* Au₃SrSb (space group Cmcm): r2SCAN+rVV10 5d orbital population per Au atom (occupied states) 9.8, centroid of the occupied Au 5d PDOS (EF = 0) -4.56 eV, 5s orbital population per Sb atom (occupied states) 1.8, centroid of the occupied Sb 5s PDOS (EF = 0) -9.68 eV, 5p orbital population per Sb atom (occupied states) 4.0, centroid of the occupied Sb 5p PDOS (EF = 0) -3.40 eV
* Ni₂MnGe₃ (space group Cmmm): r2SCAN 3d orbital population per Mn atom (occupied states) 5.8, centroid of the occupied Mn 3d PDOS (EF = 0) -2.81 eV, 3d orbital population per Ni atom (occupied states) 8.9, centroid of the occupied Ni 3d PDOS (EF = 0) -2.49 eV, 4s orbital population per Ge atom (occupied states) 1.5, centroid of the occupied Ge 4s PDOS (EF = 0) -9.16 eV
* SnKRbSe₃ (space group P1̄): r2SCAN+rVV10 5p orbital population per Sn atom (occupied states) 2.1, 4p orbital population per Se atom (occupied states) 4.8, band center ε_4p − E_VBM of occupied Se states -1.22 eV
* CuAu2Te4 (space group C2/m): r2SCAN 5p orbital population per Te atom (occupied states) 4.3, centroid of the occupied Te 5p PDOS (EF = 0) -3.48 eV
* InZn₂Sr₅ (space group I4/mcm): r2SCAN 3d orbital population per Zn atom (occupied states) 10, centroid of the occupied Zn 3d PDOS (EF = 0) -7.24 eV, 5s orbital population per In atom (occupied states) 1.7, centroid of the occupied In 5s PDOS (EF = 0) -5.03 eV, 5p orbital population per In atom (occupied states) 3.8, centroid of the occupied In 5p PDOS (EF = 0) -0.86 eV
* AlSe₂ (space group C2/m): r2SCAN+rVV10 3p orbital population per Al atom (occupied states) 1.7, 4p orbital population per Se atom (occupied states) 4.4, band center ε_4p − E_VBM of occupied Se states -3.01 eV
* Bi₅Pd₃Ba₂ (space group Ibam): r2SCAN+rVV10 5p orbital population per Ba atom (occupied states) 6.0, centroid of the occupied Ba 5p PDOS (EF = 0) -14.09 eV, 4d orbital population per Pd atom (occupied states) 9.4, centroid of the occupied Pd 4d PDOS (EF = 0) -3.02 eV, 6s orbital population per Bi atom (occupied states) 1.8, centroid of the occupied Bi 6s PDOS (EF = 0) -11.16 eV
* C16H14F3N5O (space group P21): r2SCAN+rVV10 2p orbital population per C atom (occupied states) 2.7, band center ε_2p − E_VBM of occupied C states -4.98 eV, 1s orbital population per H atom (occupied states) 0.7, band center ε_1s − E_VBM of occupied H states -5.60 eV, 2p orbital population per O atom (occupied states) 4.8, band center ε_2p − E_VBM of occupied O states -3.33 eV
* Yb2(C2O4)(HPO3)2·4H2O (space group P-1): r2SCAN 5d orbital population per Yb atom (occupied states) 1.1, band center ε_5d − E_VBM of occupied Yb states -3.68 eV, 4f orbital population per Yb atom (occupied states) 13, band center ε_4f − E_VBM of occupied Yb states -1.31 eV, 1s orbital population per H atom (occupied states) 0.5, band center ε_1s − E_VBM of occupied H states -5.59 eV
* CuLiK₂Cl₆ (space group P2₁/c): r2SCAN+rVV10 3p orbital population per K atom (occupied states) 6.0, band center ε_3p − E_VBM of occupied K states -11.41 eV, 3d orbital population per Cu atom (occupied states) 9.3, band center ε_3d − E_VBM of occupied Cu states -2.71 eV, 3p orbital population per Cl atom (occupied states) 5.6, band center ε_3p − E_VBM of occupied Cl states -1.60 eV
* V₃NiO₈ (space group P1): r2SCAN+U 3d orbital population per Ni atom (occupied states) 8.1, band center ε_3d − E_VBM of occupied Ni states -3.19 eV, 3d orbital population per V atom (occupied states) 2.9, band center ε_3d − E_VBM of occupied V states -4.42 eV, 2p orbital population per O atom (occupied states) 4.8, band center ε_2p − E_VBM of occupied O states -3.90 eV
* ReBa₂CsO₆ (space group R3̄): r2SCAN 5p orbital population per Cs atom (occupied states) 5.9, band center ε_5p − E_VBM of occupied Cs states -7.20 eV, 5p orbital population per Ba atom (occupied states) 5.9, band center ε_5p − E_VBM of occupied Ba states -10.96 eV, 5d orbital population per Re atom (occupied states) 3.8, band center ε_5d − E_VBM of occupied Re states -4.50 eV
* In₂SrAs (space group Amm2): r2SCAN+rVV10 5s orbital population per In atom (occupied states) 1.4, centroid of the occupied In 5s PDOS (EF = 0) -5.00 eV, 5p orbital population per In atom (occupied states) 1.9, 4s orbital population per As atom (occupied states) 1.7, centroid of the occupied As 4s PDOS (EF = 0) -10.63 eV, 4p orbital population per As atom (occupied states) 4.1
* Fr₄As₂O₅ (space group Cm): r2SCAN+rVV10 4s orbital population per As atom (occupied states) 1.2, band center ε_4s − E_VBM of occupied As states -7.28 eV, 4p orbital population per As atom (occupied states) 1.9, band center ε_4p − E_VBM of occupied As states -3.66 eV, 2p orbital population per O atom (occupied states) 5.1, band center ε_2p − E_VBM of occupied O states -2.48 eV
* Pt₄ScSr₂Ge₃ (space group P4̄m2): r2SCAN 4p orbital population per Ge atom (occupied states) 3.1, centroid of the occupied Ge 4p PDOS (EF = 0) -3.57 eV
* SnNb₃H₂ (space group Ama2): r2SCAN 4d orbital population per Nb atom (occupied states) 4.4, centroid of the occupied Nb 4d PDOS (EF = 0) -2.67 eV, 5s orbital population per Sn atom (occupied states) 1.2, centroid of the occupied Sn 5s PDOS (EF = 0) -8.63 eV, 5p orbital population per Sn atom (occupied states) 2.8, centroid of the occupied Sn 5p PDOS (EF = 0) -3.57 eV
* Re₆Eu₄O₁₉ (space group I23): r2SCAN 2p orbital population per O atom (occupied states) 4.8, centroid of the occupied O 2p PDOS (EF = 0) -4.95 eV
* V2WRu9 (space group R3m): r2SCAN 3d orbital population per V atom (occupied states) 3.8, centroid of the occupied V 3d PDOS (EF = 0) -1.97 eV, 5d orbital population per W atom (occupied states) 4.8, centroid of the occupied W 5d PDOS (EF = 0) -3.19 eV, 4d orbital population per Ru atom (occupied states) 7.2, centroid of the occupied Ru 4d PDOS (EF = 0) -2.91 eV
* La4FeZn (space group C2/c): r2SCAN 3d orbital population per Zn atom (occupied states) 9.9, centroid of the occupied Zn 3d PDOS (EF = 0) -7.12 eV
* AuCoV₆ (space group Pm3̄): r2SCAN 3d orbital population per V atom (occupied states) 4.0, centroid of the occupied V 3d PDOS (EF = 0) -1.74 eV, 3d orbital population per Co atom (occupied states) 7.8, centroid of the occupied Co 3d PDOS (EF = 0) -2.36 eV, 5d orbital population per Au atom (occupied states) 9.4, centroid of the occupied Au 5d PDOS (EF = 0) -6.42 eV
* Ag₆LuO₈Cl (space group Fm3̄m): r2SCAN 3p orbital population per Cl atom (occupied states) 5.7, centroid of the occupied Cl 3p PDOS (EF = 0) -1.81 eV, 2p orbital population per O atom (occupied states) 4.9, centroid of the occupied O 2p PDOS (EF = 0) -4.06 eV
* MoInBa₂O₆ (space group I4/mmm): r2SCAN+U 5p orbital population per Ba atom (occupied states) 5.9, band center ε_5p − E_VBM of occupied Ba states -12.09 eV, 5s orbital population per In atom (occupied states) 0.5, band center ε_5s − E_VBM of occupied In states -7.11 eV, 5p orbital population per In atom (occupied states) 0.7, band center ε_5p − E_VBM of occupied In states -4.97 eV
* Mo₆ThS₈ (space group R3̄): r2SCAN 6d orbital population per Th atom (occupied states) 2.2, 5f orbital population per Th atom (occupied states) 0.7, band center ε_5f − E_VBM of occupied Th states -2.50 eV, 4d orbital population per Mo atom (occupied states) 5.2, band center ε_4d − E_VBM of occupied Mo states -2.65 eV, 3p orbital population per S atom (occupied states) 4.5
* Hg₂SbBr (space group Pmma): r2SCAN+rVV10 5d orbital population per Hg atom (occupied states) 9.9, band center ε_5d − E_VBM of occupied Hg states -6.40 eV, 5s orbital population per Sb atom (occupied states) 1.8, band center ε_5s − E_VBM of occupied Sb states -8.89 eV, 5p orbital population per Sb atom (occupied states) 4.0, band center ε_5p − E_VBM of occupied Sb states -1.89 eV